Calculated properties

Pb<sub>3</sub>Se<sub>2</sub>Te (space group P2/m) was studied in r²SCAN, where its calculated density equals 8.023 g/cm³, its average nearest-neighbor distance equals 3.123 Å, its a-axis length equals 7.718 Å, its b-axis lattice constant equals 4.457 Å, its c equals 10.92 Å and its angle β between the conventional lattice vectors a and c equals 90.03 deg.
SnZnSSe (space group R3m) was studied in PBEsol, where its calculated density equals 4.530 g/cm³, its average nearest-neighbor distance equals 2.479 Å, its a-axis length equals 3.948 Å, its c equals 24.05 Å and its average distance from the Sn site to its 4 nearest neighbors equals 2.863 Å.